Computed values

[r²SCAN] AcPaO4 (R-3m, no. 166): net magnetic moment = 0.0 μB/atom
[r²SCAN] RuSi37 (R3): net magnetic moment = 0.0 μB/atom
[r²SCAN+rVV10] ZnGeWO6 (P312, no. 149): net magnetic moment = 0.0 μB/atom
[r²SCAN] CaNi2Ga (Fm-3m, no. 225): net magnetic moment = 0.2 μB/atom
[r²SCAN+rVV10] SrLu2O4 (Pnma, no. 62): net magnetic moment = 0.0 μB/atom
[PBE] LuIr3 (Pm-3m): net magnetic moment = 0.0 μB/atom
[r²SCAN+rVV10] BaMgSi (P4/nmm): net magnetic moment = 0.0 μB/atom
[r²SCAN] BeAlBO4 (R3, no. 146): net magnetic moment = 0.0 μB/atom